Simulation summary

shorted FeCAP made of (001)-oriented Pca21 Hf0.5Zr0.5O2 and (111)-oriented, titanium-terminated TiN electrodes, 8 cation planes thick, ordered alloy, at +2% biaxial strain, rock-salt TiN strained to fit the film, abrupt single-domain model, polarization counted from cubic fluorite / HSE06 band edges on the r2SCAN+rVV10 line-up (remark: this method missed its lab check; a band edge is near the Fermi level in r2SCAN+rVV10, so carriers may spill into the film) / electron barrier (interface that the polarization points away from) 1.18 eV / electron barrier (interface that the polarization points toward) 0.68 eV / hole barrier (interface that the polarization points away from) 4.57 eV / hole barrier (interface that the polarization points toward) 5.07 eV
a shorted capacitor of polar (Pca21) Hf0.5Zr0.5O2 (001) between Mo(001) electrodes, 8 cation planes thick, ordered alloy, bcc Mo strained to fit the film, abrupt single-domain model, polarization counted from cubic fluorite / HSE06 band edges on the r2SCAN+rVV10 line-up (remark: this method missed its lab check; the electrode is strained by up to 5.6%) / electron barrier (interface that the polarization points away from) 1.91 eV / electron barrier (interface that the polarization points toward) 2.18 eV / hole barrier (interface that the polarization points away from) 3.85 eV / hole barrier (interface that the polarization points toward) 3.58 eV
tetragonal KNbO3(001) thin film (space group P4mm) with silver (001) top and bottom electrodes shorted together, 16 cation planes thick, ending in NbO2 below and KO above, fcc Ag strained to fit the film, abrupt single-domain model, polarized toward the top interface / PBEsol with a finer k-mesh on r2SCAN+rVV10 geometries (remark: the same calculation in HSE06 missed its lab check; sensitive to the k-mesh; carriers spilled into the film in r2SCAN+rVV10, so barriers and fields reflect a pinned band edge, not the interface) / electron barrier (interface that the polarization points away from) -0.48 eV / electron barrier (interface that the polarization points toward) 0.67 eV / hole barrier (interface that the polarization points away from) 2.04 eV / hole barrier (interface that the polarization points toward) 0.88 eV
a shorted capacitor of polar (Pca21) Hf0.5Zr0.5O2 (001) between N-ended MoN(0001) electrodes, 8 cation planes thick, ordered alloy, NiAs-type MoN strained to fit the film, abrupt single-domain model, polarization counted from cubic fluorite / LDA on r2SCAN+rVV10 geometries (remark: the same calculation in HSE06 missed its lab check; the electrode is strained by up to 8.1%; an electrode reconstructed) / electron barrier (interface that the polarization points away from) 2.26 eV / electron barrier (interface that the polarization points toward) 2.58 eV / hole barrier (interface that the polarization points away from) 1.76 eV / hole barrier (interface that the polarization points toward) 1.43 eV
a shorted capacitor of polar (Pca21) Hf0.5Zr0.5O2 (001) between W(110) electrodes, 8 cation planes thick, ordered alloy, bcc W strained to fit the film, abrupt single-domain model, polarization counted from cubic fluorite, with Y in place of all the outermost cations and 1/2 O removed for each outermost cation at its top interface, polarized toward the top interface / HSE06 band edges on the r2SCAN+rVV10 line-up (remark: this method missed its lab check) / electron barrier (interface that the polarization points away from) 1.83 eV / electron barrier (interface that the polarization points toward) 1.44 eV / hole barrier (interface that the polarization points away from) 3.91 eV / hole barrier (interface that the polarization points toward) 4.30 eV
zero-bias junction of w-AlN(0001) with Ti-terminated TiN(111) on both sides, t_FE = 10 cation layers, TiN (rock salt) strained to the FE, abrupt interfaces, single domain / r2SCAN+rVV10 (remark: the same calculation in HSE06 missed its lab check; sensitive to spin) / electron barrier (interface that the polarization points away from) 2.11 eV / electron barrier (interface that the polarization points toward) 2.52 eV / hole barrier (interface that the polarization points away from) 2.83 eV / hole barrier (interface that the polarization points toward) 2.42 eV
a shorted capacitor of tetragonal (P4mm) PbTiO3 (001) between Pt(001) electrodes, 13 cation planes thick, ending in TiO2, fcc Pt strained to fit the film, abrupt single-domain model / HSE06 band edges on the r2SCAN+rVV10 line-up (remark: this method missed its lab check; a band edge is near the Fermi level in r2SCAN+rVV10, so carriers may spill into the film) / electron barrier (interface that the polarization points away from) 1.27 eV / electron barrier (interface that the polarization points toward) 0.74 eV / hole barrier (interface that the polarization points away from) 1.65 eV / hole barrier (interface that the polarization points toward) 2.18 eV
a shorted capacitor of polar (Pca21) ZrO2 (001) between Nb(110) electrodes, 8 cation planes thick, bcc Nb strained to fit the film, abrupt single-domain model, polarization counted from cubic fluorite / HSE06 band edges on the r2SCAN+rVV10 line-up (remark: this method missed its lab check) / electron barrier (interface that the polarization points away from) 1.39 eV / electron barrier (interface that the polarization points toward) 1.08 eV / hole barrier (interface that the polarization points away from) 4.18 eV / hole barrier (interface that the polarization points toward) 4.49 eV